Calculated properties

Calculations on TiAl (space group Fd-3m, cubic) with PBEsol yield an electronic density of states near the Fermi level (within about 0.2 eV) of 1.073 states/eV per atom, a mean magnitude of the group velocity on the Fermi surface of 2.916 10⁵ m/s, a DOS spin polarization near E_F of -19.30 %, an isotropically averaged Drude plasma energy of 4.285 eV and a ⟨ρλ⟩ (orientational average) of 9.525 10⁻¹⁶ Ω m². Calculations on Sc₂P (space group P4/nmm, tetragonal) with optB86b-vdW yield an electronic density of states near the Fermi level (within about 0.2 eV) of 0.751 states/eV per atom. Calculations on Au₃Zn (space group Cmmm, orthorhombic) (lattice fixed to that of Au₃Ag) with LDA yield an electronic density of states near the Fermi level (within about 0.2 eV) of 0.258 states/eV per atom. Calculations on Hg₂Pb₂AsP₂Sb (space group C2, monoclinic) with HSE06 yield an electronic density of states near the Fermi level (within about 0.2 eV) of 0.034 states/eV per atom. Calculations on PtZn₂Al (space group Pmmn, orthorhombic) with r²SCAN yield an electronic density of states near the Fermi level (within about 0.2 eV) of 0.256 states/eV per atom. With LDA, we obtain for Ga₂NP (space group P3m1, trigonal) ((10-10)-plane biaxial strain: +1.2%) (remark: doubtful: the average over energy may be far from the value at the Fermi level itself, and can even change the other way) an electronic density of states near the Fermi level (within about 0.2 eV) of 0.087 states/eV per atom. Calculations on Au₂Al (space group Cmc2₁, orthorhombic) with r²SCAN yield an electronic density of states near the Fermi level (within about 0.2 eV) of 0.257 states/eV per atom. Calculations on TiPtSTe₃ (space group Pm, monoclinic) with r2SCAN+D3(BJ)-ATM yield an electronic density of states near the Fermi level (within about 0.2 eV) of 0.145 states/eV per atom. Calculations on CrIr₃ (space group Pm-3m, cubic) (ε_[111] = +1%, uniaxial) with r²SCAN yield an electronic density of states near the Fermi level (within about 0.2 eV) of 0.668 states/eV per atom, a mean magnitude of the group velocity on the Fermi surface of 5.922 10⁵ m/s, a DOS spin polarization near E_F of 41.08 %, a highest spin magnetic moment among all atomic sites of 2.435 Bohr magnetons, a strain energy of 2.664 meV atom⁻¹ and an applied uniaxial stress (σ > 0 for tension) of 6.105 GPa. With LDA, we obtain for MgLa2Y (space group P4mm) (+0.8% biaxial strain in the (001) plane) an electronic density of states near the Fermi level (within about 0.2 eV) of 1.209 states/eV per atom, a mean magnitude of the group velocity on the Fermi surface of 2.920 10⁵ m/s, a strain energy of 0.229 meV atom⁻¹ and a ⟨σ_∥⟩ (tension positive) of 0.247 GPa. Calculations on NbPd₂ (space group Immm, orthorhombic) (-3% (100) biaxial strain, out-of-plane dimension fixed) with PBEsol yield an electronic density of states near the Fermi level (within about 0.2 eV) of 0.577 states/eV per atom, a mean magnitude of the group velocity on the Fermi surface of 5.604 10⁵ m/s, a strain energy of 49.73 meV atom⁻¹ and a ⟨σ_∥⟩ (tension positive) of -18.76 GPa. Calculations on ScZrO (space group P4/nmm, tetragonal) with optB86b-vdW yield an electronic density of states near the Fermi level (within about 0.2 eV) of 0.682 states/eV per atom. Calculations on Ba₂Au₄ZnGaIn₂ (space group C222, orthorhombic) (+2% (001) biaxial strain, out-of-plane dimension fixed) with PBEsol yield an electronic density of states near the Fermi level (within about 0.2 eV) of 0.559 states/eV per atom, a strain energy of 8.068 meV atom⁻¹ and a ⟨σ_∥⟩ (tension positive) of 2.518 GPa. With HSE06, we obtain for VMoN (space group P4/nmm) an electronic density of states near the Fermi level (within about 0.2 eV) of 0.372 states/eV per atom. With HSE06, we obtain for Zr2Co3Al (space group R-3m) an electronic density of states near the Fermi level (within about 0.2 eV) of 0.441 states/eV per atom, a G_VRH of 73.15 GPa, an E_VRH of 190.9 GPa, an elastic constant C11 of 286.6 GPa, an elastic constant C12 of 55.34 GPa and an elastic constant C13 of 118.8 GPa. With WC, we obtain for HfAg (space group P2₁/m, monoclinic) an electronic density of states near the Fermi level (within about 0.2 eV) of 1.106 states/eV per atom and a mean magnitude of the group velocity on the Fermi surface of 2.320 10⁵ m/s. Calculations on Y₂TeSe₃ (space group P-4m2, tetragonal) with WC yield an electronic density of states near the Fermi level (within about 0.2 eV) of 0.165 states/eV per atom. Calculations on LaSnSbSe₆ (space group P312, trigonal) with PBEsol yield an electronic density of states near the Fermi level (within about 0.2 eV) of 0.294 states/eV per atom, a G_VRH of 11.53 GPa, an E_VRH of 32.21 GPa, an elastic constant C11 of 77.54 GPa, an elastic constant C12 of 53.77 GPa and an elastic constant C13 of 37.88 GPa. With PBEsol, we obtain for CuAl2-type Zr₂Ni an electronic density of states near the Fermi level (within about 0.2 eV) of 1.028 states/eV per atom. Calculations on YTiC (space group P4/nmm, tetragonal) with HSE06 yield an electronic density of states near the Fermi level (within about 0.2 eV) of 0.430 states/eV per atom, a G_VRH of 78.26 GPa, an E_VRH of 191.4 GPa, an elastic constant C11 of 209.1 GPa, an elastic constant C12 of 59.10 GPa and an elastic constant C13 of 74.04 GPa. Calculations on MgCdPt₂In₂ (space group P-4m2, tetragonal) ((001)-plane biaxial strain: +1%) with HSEsol yield an electronic density of states near the Fermi level (within about 0.2 eV) of 0.382 states/eV per atom and a ⟨σ_∥⟩ (tension positive) of 1.000 GPa. With HSEsol, we obtain for PdNiSn₄ (space group P4/mmm, tetragonal) (under 4 GPa pressure) an electronic density of states near the Fermi level (within about 0.2 eV) of 0.301 states/eV per atom. Calculations on TiRh₂Al₃ (space group P4/mmm, tetragonal) ((001)-plane biaxial strain: +0.75%) with MS-PBEl yield an electronic density of states near the Fermi level (within about 0.2 eV) of 0.392 states/eV per atom, a strain energy of 0.939 meV atom⁻¹ and a ⟨σ_∥⟩ (tension positive) of 1.748 GPa. Calculations on Hf₂NiSi₂ (space group Immm, orthorhombic) with HSE06 yield an electronic density of states near the Fermi level (within about 0.2 eV) of 0.421 states/eV per atom, a G_VRH of 114.9 GPa, an E_VRH of 282.3 GPa, a Hill-averaged Poisson ratio of 0.228, a longitudinal sound speed in the polycrystalline material of 5.681 km/s and a transverse sound velocity v_t of the polycrystalline aggregate of 3.370 km/s.